Calculated properties

a-InGaO (In:Ga = 1:2), O atom (of a hydroxyl; neighbours Ga at 1.96 Å (which has 5 O), In at 2.17 Å (6 O), In at 2.64 Å (7 O); H at 1.000 Å; 1.0 Å from the defect) at an O vacancy holding two H (charge +2; as one H on metal and a hydroxyl; the missing O was bonded to 1 In and 2 Ga; nearest metals Ga at 1.9 Å, In at 2.2 Å, Ga at 2.5 Å, Ga at 2.8 Å and Ga at 3.6 Å) | HSE06 ΔSCF on r2SCAN geometries (remark: a learned potential made the glass; without the cell's charged background, about 0.2 eV higher per unit of positive charge) | O 1s core-level shift (CLS) from the mean O binding energy in the pristine film 0.86 eV
H/Si(110) (H-capped everywhere but the reacting site), band of the bend of SiH bonded to three Si (2 modes per cell) at the reacting site before the step Cl* + H* → HCl(g) (at two top atoms that face each other across a trough (Ge-Cl and Ge-H)), A$_{cell}$ = 1.3 nm² | rev-vdW-DF2 | intensity-weighted centroid of the harmonic frequencies 604 cm⁻¹
Si(CH$_3$)(CHCH$_2$) adsorbed on Al/Cu-terminated θ-CuAl$_2$(101) | RPBE//rev-vdW-DF2 (remark: the same calculation in rev-vdW-DF2 missed its lab check; the surface itself rearranges) | formation energy (gas-phase references: CH$_4$, SiH$_4$, H$_2$) 3.46 eV
association complex formed by RhCl3 and SiH2Cl2 in the gas phase before they exchange ligands to yield RhHCl2 and SiHCl3, S = 0 | ωB97X-D3(BJ) | r_Rh–Cl (bond cleaved in the reaction) 2.22 angstrom | MBO of the Rh–Cl bond that breaks in the reaction 1.01 | r_Si–H (bond cleaved in the reaction) 1.59 angstrom | MBO of the Si–H bond that breaks in the reaction 0.59 | Rh–H distance (bond formed in the reaction) 1.72 angstrom | MBO(Rh–H) for the bond formed during the reaction 0.33